Crystal	Space group	Functional	Mean distance from Sb to its 9 nearest neighbours [Å]	Mean distance from Bi to its 9 nearest neighbours [Å]
Ca6Sc2N2Bi3Sb	C2	DFT-r2SCAN	3.256	3.273